Formula & System & Method & Remark & Result \\
\hline
rearranged form of amorphous Si3N4 with F and NH & one impact of a neutral 15 eV Ar atom, incident along the normal, on a line that passes 1.77 Å from H 0.7 Å above the top and 1.30 Å from N at the top, slab at 0 K, depths below the host's highest atom, negative above it & r2SCAN molecular dynamics & one trajectory, not a mean; a learned potential made the glass & kinetic energy of the slab (at 1.3 fs) 0.00 eV; kinetic energy of the slab (at 8.8 fs) 0.00 eV; kinetic energy of the slab (at 16.3 fs) 0.05 eV; kinetic energy of the slab (at 25.3 fs) 0.95 eV; kinetic energy of the slab (at 35.8 fs) 3.28 eV; kinetic energy of the slab (at 40.3 fs) 3.82 eV \\
α-cristobalite SiO2(101) with 4.9 single silanols per nm², after adding 2.5 HCl per nm² & one impact of a neutral 25 eV Ar atom, incident along the normal, on a line that passes 1.64 Å from O 0.3 Å below the top and 1.97 Å from H at the top, slab at 0 K, depths below the host's highest atom, negative above it & r2SCAN molecular dynamics & the total energy wasn't well conserved; one trajectory, not a mean & kinetic energy of the slab (at 1.2 fs) 0.00 eV; kinetic energy of the slab (at 7.1 fs) 0.00 eV; kinetic energy of the slab (at 13 fs) 0.00 eV; kinetic energy of the slab (at 18.9 fs) 0.01 eV; kinetic energy of the slab (at 24.9 fs) 0.02 eV; kinetic energy of the slab (at 30.8 fs) 0.26 eV \\
Cu(111) without adsorbates & one impact of a neutral 50 eV Ar atom, projectile launched 75° from the normal, aimed to miss one top-layer copper atom by 1.68 Å and another by 0.98 Å, 0 K substrate, depths taken from the highest host atom, negative above it & r2SCAN molecular dynamics & one trajectory, not a mean & kinetic energy of the slab (at 0.8 fs) 0.00 eV; kinetic energy of the slab (at 5 fs) 0.00 eV; kinetic energy of the slab (at 9.2 fs) 0.00 eV; kinetic energy of the slab (at 13.4 fs) 0.00 eV; kinetic energy of the slab (at 17.6 fs) 0.00 eV; kinetic energy of the slab (at 21.8 fs) 0.00 eV \\
initially bare monoclinic HfO2(-111), after adding 5.3 HF per nm² & one impact of a neutral 25 eV Ar atom, normally incident, aimed 1.68 Å from H at depth 0.8 Å and 1.51 Å from O at depth 1.7 Å, substrate temperature 0 K, depths relative to the highest substrate atom, negative above it & r2SCAN molecular dynamics & the total energy wasn't well conserved; one trajectory, not a mean & kinetic energy of the slab (at 40.2 fs) 10.64 eV; kinetic energy of the slab (at 49.2 fs) 9.09 eV; kinetic energy of the slab (at 58.2 fs) 7.57 eV; kinetic energy of the slab (at 67.2 fs) 6.55 eV; kinetic energy of the slab (at 85.2 fs) 5.75 eV; kinetic energy of the slab (at 94.2 fs) 5.00 eV \\
clean TiN(100) & one impact of a neutral 50 eV Ar atom, normal incidence, on a line 1.08 Å from N at the top and 1.12 Å from Ti 0.2 Å below the top, slab at 0 K, depth measured down from the highest host atom, negative above it & r2SCAN molecular dynamics & one trajectory, not a mean & kinetic energy of the slab (at 361.9 fs) 9.66 eV \\
clean (100) surface of silicon with buckled dimers in a p(2×2) arrangement & one impact of a neutral 50 eV Ar atom, θ = 75°, impact parameters 0.90 Å to the topmost Si and 1.96 Å to Si at 0.7 Å below the top, T = 0 K, depth z positive into the slab from the highest host atom, z < 0 above it & r2SCAN molecular dynamics & one trajectory, not a mean & kinetic energy of the slab (at 573.3 fs) 1.98 eV \\
reconstructed F-terminated a-Al2O3 surface & one impact of a neutral 5 eV H atom, perpendicular incidence, target point 0.1 Å from the highest Al, line 0.84 Å from F lying 1.3 Å above the top and 0.10 Å from Al lying at the top, substrate at 0 K, depth zero at the host's highest atom and negative above it & r2SCAN molecular dynamics & one trajectory, not a mean; a learned potential made the glass & kinetic energy of the slab (at 72.8 fs) 0.33 eV \\
Ru(0001) without adsorbates & one impact of a neutral 15 eV Ar atom, projectile launched perpendicular to the surface, aimed to miss top-layer ruthenium by 0.77 Å and ruthenium 2.0 Å deep by 1.30 Å, 0 K substrate, depths taken from the highest host atom, negative above it & r2SCAN molecular dynamics & one trajectory, not a mean & kinetic energy of the slab (at 204.4 fs) 4.02 eV \\